First-principles data

compound; space group; case; functional; remark; result
Sr3Ba3Te2Se4; C2; -; PBEsol; -; energy of formation -1.94 eV/atom
tetragonal strontium hafnate; I4/mcm; +1.5% biaxial strain in the (110) plane; PET-OMat-S (machine-learned potential); -; volume 14.2 Å³/atom
ZnThBr6; C2/m; -; HSE06+D3(BJ); without LO-TO splitting; top optical phonon 202 cm-1
silver aluminum sulfide; P4_2/m; on the lattice of AgAlSe2; r2SCAN; without LO-TO splitting; top optical phonon 496 cm-1
ScTiIrGa; P4mm; -; HSE12; -; lowest optical phonon at the zone centre (negative if imaginary) 98.25 cm⁻¹
Cu2SrO3; Pmmn; -0.5% uniaxial strain along [001]; r2SCAN; -; calculated band gap 0.00 eV
Al3Rh2Ni; P-3m1; -; PBEsol+DMFT; -; "largest lasting moment of a d shell in the paramagnet 0.118 μB; largest instantaneous moment of a d shell 1.104 μB; mass enhancement of the quasiparticles 1.174"
SnIn; P-1; -; mBEEF; -; "density of states within about 0.2 eV of the Fermi level 0.473 states/eV per atom; mean Fermi velocity 13.21 10⁵ m/s"
Cs4Na2Li2TeSe3; Fmm2; -; B3LYP; -; volume 35.3 Å³/atom
Al3GaN4; P-43m; -0.75% biaxial strain in the (111) plane; HSE06+BSE; -; refractive index at 589 nm with excitons 2.262
HfTaC2; R3m; -; BEEF-vdW; doubtful: it includes the strain energy of another functional's geometry; energy of formation -0.57 eV/atom
RuWHf2; P4/mmm; -; r2SCAN; -; "density 15.17 g/cm³; mean distance to the nearest neighbour 2.823 Å; lattice constant a 3.249 Å; lattice constant c 6.659 Å; mean distance from the W site to its 8 nearest neighbours 2.866 Å"
TiZr2S3H3Br3; Cm; -; MACE-MPA-0+D3(BJ) (machine-learned potential); -; volume 17.9 Å³/atom
YAgSe2; C2; -; r²SCANh; -; calculated band gap 1.89 eV
InS3; P1; -; LDA; -; volume 23.4 Å³/atom
WC-type molybdenum mononitride; -; -; LDA; without LO-TO splitting; top optical phonon 527 cm-1